Compound; Functional; Spacing [Å]
Pb (111) coating on baddeleyite-type HfO2 (001); r²SCAN+rVV10; 2.51